First-principles data

optB88-vdW//rev-vdW-DF2 gives breakdown of WO(C2H4)Cl3 already adsorbed on tungsten (110) into WOCl3* and C2H4* (remark: this method puts whole depositions too far uphill) a reaction energy (each species adsorbed separately) of -0.84 eV. r2SCAN+rVV10 with HSE06 band edges predicts that interstitial N in zinc-blende InP (F-43m) (remark: a lower state may be missing; a charge may not be stable) has a transition level above valence band (+2/+1) of 0.06 eV and a transition level below conduction band (+2/+1) of 1.36 eV. r2SCAN on HSE06 geometries predicts that Ag on In's site in bixbyite In2O3 (Ia-3) (charge -1, spin 1/2, on the In site with 6 O at a mean 2.19 Å, about C2 symmetry, nucleus: O with 1 Ag at 2.12 Å and 3 In at 2.15 to 2.20 Å, 2.12 Å from the atom with the most spin, mean of 2 alike) has a net spin on the atom (in its Voronoi cell) of 0.141 electrons. transition-state theory on RPBE//r2SCAN+rVV10 predicts that the etch step (*N)2(*NH)SiH + HF(g) → (*N)2(*NH)SiF + H2(g) (HF replacing H) on NH2/NH-terminated β-Si3N4(0001) (6.0 NH2/nm², 6.0 NH/nm²) (1.50 nm² surface cell) (remark: r2SCAN+rVV10 missed its lab check on barriers) has a log10 of the rate constant of crossing the barrier in s⁻¹ (from the adsorbed state, 25 °C) of -16.2, a log10 of the rate constant of crossing the barrier in s⁻¹ (from the adsorbed state, 250 °C) of -3.6 and a log10 of the rate constant of crossing the barrier in s⁻¹ (from the adsorbed state, 600 °C) of 3.1. DFT-PBEsol predicts that diffusion of phosphorus along the Σ5 (210)[001] symmetrical tilt grain boundary in body-centered cubic molybdenum (remark: the same calculation in r2SCAN missed its lab check) has an energy of the substitutional P above the most stable state of P there of 0.00 eV and an energy of the pair of substitutional P and a vacancy on Mo sites above the most stable state of P there of 1.52 eV. LAK on r2SCAN geometries gives a Ga atom (neighbours O at 1.83, 1.83, 1.86 and 1.95 Å; nearest metal Ga at 2.75 Å; 3.12 Å from the defect) at an O vacancy (charge +2; the missing O was bonded to 3 Ga; nearest metals Ga at 2.2 Å, Ga at 2.6 Å, Ga at 2.9 Å, Ga at 3.1 Å and Ga at 3.1 Å) in amorphous ternary oxide containing indium and gallium in a mole ratio of 1 to 5 (remark: such values missed their lab check; a learned potential made the glass) a quadrupole coupling C_Q of ⁷¹Ga of 19.6 MHz and a field-gradient asymmetry η of 0.34. ωB97M-V//r2SCAN+rVV10 predicts that the reaction O-WF5* + N2H4 → O-WF4(NHNH2)* + HF (co-reactant's ligand exchange; following O-H* + WF6 → O-WF5* + HF; the grafted W is bonded to one O of the surface) on α-cristobalite SiO2(101) with 4.9 single Si-OH groups per nm² (1.63 nm² surface cell) (remark: r2SCAN+rVV10 missed its lab check on barriers; a higher saddle may lie on the way; a lower path may exist; the path ends above the lowest product, and the step's own rise may be far lower) has an overall barrier (largest rise from any state to a later one, desorption included) of 1.38 eV. DFT-HSE06 predicts that Pt at the Ga position (Pt_{Ga}) in gallium aluminum nitride (GaAl7N8) (Cm, #8) (chemically ordered alloy, elemental reservoirs (Δμ_i = 0 for all species)) (remark: a hybrid suits this metal reservoir poorly; not checked against measurements) has a formation energy with Fermi level in mid gap of 5.79 eV, a most stable charge with Fermi level in mid gap of 0.00 e, a formation energy with Fermi level at valence band top (charge +2) of 3.72 eV, a formation energy with Fermi level at valence band top (charge +1) of 4.27 eV, a formation energy with Fermi level at valence band top (charge 0) of 5.79 eV and a formation energy with Fermi level at valence band top (charge -1) of 8.60 eV.